DFT results

YTaAl4 intermetallic in F-43m; DFT (PBEsol); ν (Hill average) 0.222; polycrystalline longitudinal sound velocity 6.077 km/s; speed of sound (shear waves, polycrystal) 3.635 km/s; elastic-constant Debye temperature TD 461.7 K
Mo2RhPt intermetallic in Pmmm; DFT (PBEsol); ν (Hill average) 0.268; polycrystalline longitudinal sound velocity 6.106 km/s; speed of sound (shear waves, polycrystal) 3.438 km/s; elastic-constant Debye temperature TD 466.2 K